Calculated properties

Compound & Symmetry & Case & Method & Remark & Result & lab value \\
\hline
RuAgCu2 & P3m1 & (11-20) slab, 8.0 Å thick film & r2SCAN & doubtful & work function 4.3 eV & - \\
MgScZnIn & F-43m & (110) surface, 21.6 Å film & rMS-RPBEl & doubtful & density of states within about 0.2 eV of the Fermi level 0.384 states/eV per atom & - \\
VPt2Pd & P4/mmm & neutral missing palladium atom, 32-atom supercell, elemental reference states & HSE06 & doubtful: it includes the strain energy of another functional's geometry & formation energy 2.6 eV & - \\
HfSeH2 & R-3m & neutral missing hydrogen atom (10-fold site), 32-atom supercell, elemental reference states & HSE06+D3(BJ) & doubtful: it includes the strain energy of another functional's geometry & formation energy 0.9 eV & - \\
K3NaO2 & P-3m1 & - & PBEsol & - & density 1.781 g/cm³; mean distance to the nearest neighbour 2.467 Å; lattice constant a 7.830 Å; mean distance from Na to its 3 nearest neighbours 2.358 Å; mean distance from K to its 3 nearest neighbours 2.578 Å & - \\
HfPo & Fm-3m & (001) slab, 8.9 Å thick film & GAM & - & work function 3.4 eV & - \\
V3Cr5 & P4/mmm & (110) slab, 8.1 Å thick film & HSE06 & doubtful: it includes the strain energy of another functional's geometry & surface energy 3.5 J/m² & - \\
Hf2CBi & P6_3/mmc & (11-20) slab, 8.5 Å thick film & SOGGA & doubtful & density of states within about 0.2 eV of the Fermi level 0.479 states/eV per atom & - \\
GeSb3Se6 & P1 & substitutional chlorine impurity at the selenium site (next to 1 Ge and 1 Sb), substituted fraction x = 1/18 & r2SCAN+D3(BJ) & doubtful: it includes the strain energy of another functional's geometry & substitution energy -0.7 eV & - \\
Sc3Zr & P4/mmm & (110) slab, 4.5 Å thick film & HSEsol & doubtful: it includes the strain energy of another functional's geometry & surface energy 1.2 J/m² & - \\
V3CrMoAl & I4/mmm & - & HSE06 & - & density of states within about 0.4 eV of the Fermi level 0.492 states/eV per atom; energy of mixing from V3Cr2Al and V3Mo2Al in the P4/mmm structure 26.32 meV/atom & - \\
Sr2MgSb2 & Cmc2_1 & (100) slab, 4.7 Å thick film & SCAN+rVV10 & - & ionization potential 3.8 eV & - \\
MgCd4S3Se2 & Cm & - & r2SCAN & - & mean electron effective mass 0.16 electron masses & - \\
HfZrTa2Si2 & I4mm & (100) slab, 3.8 Å thick film & HSE06 & - & computed band gap 0.0 eV & - \\
GeTe & P3m1 & sheet, 2-layer-thick film & optB86b-vdW & doubtful & electron affinity 4.2 eV & GeTe (R3m): electron affinity = 4.2 eV (2e+20 carriers per cm³, from Al-Al2O3-GeTe junction, tunnelling) \\
AlZn5SeTe5 & P1 & distant dopant pair & PBEsol & - & computed widest gap near the Fermi level 0.949 eV; computed gap between filled and empty levels 0.000 eV & - \\
H2NiC2N4 & Pnnm & substitutional antimony impurity at the nickel site, substituted fraction x = 1/4 & r2SCAN & - & net spin moment of the cell 5 μB; largest spin moment on one atom 1.550 μB & - \\
AlB2P3 & Pmm2 & substitutional germanium impurity at the aluminum site, substituted fraction x = 1/8 & PBEsol & doubtful & substitution energy 1.0 eV & - \\
CrWCN & P3m1 & substitutional phosphorus impurity at the nitrogen site, substituted fraction x = 1/9 & rMS-RPBEl & doubtful: it includes the strain energy of another functional's geometry & substitution energy 1.3 eV & - \\
Ni2ZrGe2 & P4/nmm & (100) slab, 5.7 Å thick film & HSE06 & - & work function 4.3 eV & - \\
YCuAl2 & C2/m & neutral missing yttrium atom (20-fold site), 36-atom supercell, elemental reference states & r2SCAN+rVV10 & - & formation energy 4.0 eV & - \\
Nb4W3 & R-3m & (0001) slab, 19.4 Å thick film & optB86b-vdW & doubtful: it includes the strain energy of another functional's geometry & surface energy 3.4 J/m² & - \\
Pd6SiSb2 & P-62m & - & MACE-MPA-0 (machine-learned potential) & - & elastic constant C44 35.03 GPa; Poisson's ratio (Hill average) 0.389; longitudinal speed of sound in a polycrystal 4.165 km/s; transverse speed of sound in a polycrystal 1.778 km/s; elastic Debye temperature 234.8 K & - \\
Zr2RuPtGe2 & Pmc21 & - & vdW-DF & doubtful: it includes the strain energy of another functional's geometry & formation energy -0.7 eV per atom & - \\